DFT results

We ran r2SCAN on the (010) surface of Zr3CoBi in P21/m (7.9 Å film) and found that its mean distance to the nearest neighbour is 2.548 Å, its distance between the film's outermost nuclei is 6.395 Å and its shortest distance between two atoms is 2.219 Å.